Calculated properties

We ran PBE0-D3(BJ)/SMD//B3LYP-D4 on the aqueous cleavage of the Si-O bond of SiF-O at a corner of the prism Si6O9, on the edge between its two triangles, whose other corners bear H (a cluster model of SiO2) by HF (3 further explicit waters, etchant at 1 mol/L, an alternative to the lowest path found, associative path) (remark: this method missed its lab check) and found that its Gibbs energy barrier at 25 °C (largest rise from the reactants or any minimum reached first) is 60.4 kJ/mol. We ran binary-encounter-Bethe (BEB) theory on G0W0 levels//ωB97X-D3(BJ) on gaseous TeHMe (name: hydrido(methyl)tellurium) (remark: this method missed its lab check) and found that its peak total electron-impact ionization cross section is 9.48 Å².